DFT results

Compound & System & Method & HOMO level, with the atom-side vacuum level as zero [eV] & LUMO level, with the atom-side vacuum level as zero [eV] \\
\hline
lone vanadium atom on a free-standing one-layer 1H-WS$_{2}$ membrane with a small pore of two neighbouring missing S columns & where it lands, in a periodic sheet of 77 atoms & HSE06+rVV10 on r²SCAN+rVV10 geometries & -5.66 & -4.40 \\
one Ta atom adsorbed on 2% biaxially tensile-strained free-standing pristine monolayer 1H-WSe$_{2}$ & where it lands, in a periodic sheet of 81 atoms & HSE06+rVV10 on r²SCAN+rVV10 geometries & -4.52 & -3.80 \\
Re single atom on a free-standing 1H-WS$_{2}$ monolayer with a single O-for-S substitution in the top S layer & where it lands from above, in a periodic sheet of 81 atoms & r²SCAN+rVV10 & -4.81 & -4.23 \\
lone vanadium atom on a free-standing one-layer 1T-HfSe$_{2}$ membrane with one missing Se atom in the top face & where it lands from above, in a periodic sheet of 47 atoms & r²SCAN+rVV10 & -4.78 & -4.67 \\
isolated Pb atom on free-standing monolayer 1H-MoS$_{2}$ with one Nb-for-Mo substitution & where it lands, in a periodic sheet of 81 atoms & HSE06+rVV10 on r²SCAN+rVV10 geometries & -4.83 & -3.73 \\
single Nb atom on freestanding InSe monolayer with one Se vacancy in the top Se layer & where it lands from above, in a periodic sheet of 63 atoms & HSE06+rVV10 on r²SCAN+rVV10 geometries & -5.51 & -4.01 \\
lone hafnium atom on a free-standing one-layer 1H-WSe$_{2}$ membrane with a small pore of two neighbouring missing Se columns & where it lands, in a periodic sheet of 77 atoms & r²SCAN+rVV10 & -4.89 & -4.14 \\
lone zirconium atom on a free-standing one-layer 1T-HfSe$_{2}$ membrane with one missing Se atom in the top face & where it lands from above, in a periodic sheet of 47 atoms & r²SCAN+rVV10 & -4.81 & -4.50 \\